DFT results

DFT (PBE) run on Be2(HSO4)2(SO4) (space group C2) finished: ΔH_f = -1.53 eV atom⁻¹
an optimally tuned hybrid (PBE-based) run on Ca2(BH4)3Cl (space group C2221) finished: min. direct gap minus E_g (optimally tuned hybrid DFT) = 0.00 eV, tuned fraction of short-range exact exchange = 46.0 %, ⟨r²⟩ − ⟨r⟩² of the Wannier function used for tuning = 1.38 Å²